ZrTa4Mo (Amm2), +1.5% biaxial strain in the (010) plane by SCAN+rVV10 => theoretical VBM–CBM gap 0.00 eV
CaMg5As4 (P-3m1) by DFT-PBEsol => CBM effective mass 0.35 m_0
Pb3SiC (Ima2) by TPSS => density of states within about 0.2 eV of the Fermi energy 0.304 states/eV per atom
Xe (Im-3m), at 0.5 GPa by r2SCAN+D4 => median optical transition energy E_med 10.68 eV
NpBr4 (I41/amd), +0.75% biaxial strain in the (100) plane by optB86b-vdW+U+SOC => magnetic moment per atom 0.40 μB per atom
Pd2PtNi9 (P4/mmm) by MACE-MPA-0 (machine-learned potential) => bulk elastic modulus 200 GPa
LaGaSbBi (C2221) by r2SCAN-L (remark: doubtful: it includes the strain energy of another functional's geometry) => E_f -0.72 eV per atom
MgTaPtAu (P4mm) by DFT-PBEsol => E_f -0.51 eV per atom
TiNi5 (C2/m) by r2SCAN+rVV10 => mean atomic volume 11.0 Å3/atom
CdScAu (P-62m), on the lattice of MgScAu by hybrid DFT (HSE06) => theoretical VBM–CBM gap 0.00 eV
Mn2CrSi (I4/mmm) by PBEsol+DMFT => largest long-lived d-shell local moment in the paramagnetic state 1.600 μ_B, largest unscreened (instantaneous) d-shell local moment 2.385 μ_B, QP mass enhancement 2.623
EuGaPb (P63/mmc) by SevenNet-0 (machine-learned potential) (remark: without LO-TO splitting) => highest Γ-point phonon frequency 146 cm-1
ordered Cd0.75Hg0.25Se0.25S0.75 (Imm2) by MACE-MPA-0 (machine-learned potential) => bulk elastic modulus 47 GPa
KLiTlAs (R3m) by hybrid DFT (HSE06) (remark: doubtful: it includes the strain energy of another functional's geometry) => E_f -0.46 eV per atom
Rb2Si2Se5 (C2/c), -1.2% biaxial strain in the (001) plane by DFT (r2SCAN) => unit-cell parameter a 15.98 angstrom, unit-cell edge length b 15.87 angstrom, cell length c 9.496 angstrom, ρ_calc 3.540 g/cc, nearest-neighbor distance averaged over all atoms 2.498 angstrom, d_min(Si–first shell) 2.176 angstrom
LuPd4 (I4/m) by hybrid DFT (HSE06) => theoretical VBM–CBM gap 0.00 eV